Formula & Space group & Case & Theory & Remark & Result \\
\hline
Ba3CaRu2S9 & P-3m1 & - & PBEsol & - & average DOS within approximately ±0.4 eV of the Fermi level 0.722 states/eV per atom \\
Hf2Ni3Cu3 & R32 & - & PBEsol & - & ΔH_f -0.3 eV atom⁻¹ \\
H6SeSBr2 & R3m & biaxially strained by +1% in the (0001) plane & rev-vdW-DF2 & doubtful & harmonic mean of the directional hole effective masses 0.814 m₀ \\
HfNbZn6 & P4/mmm & - & WC & - & average DOS within approximately ±0.2 eV of the Fermi level 0.500 states/eV per atom \\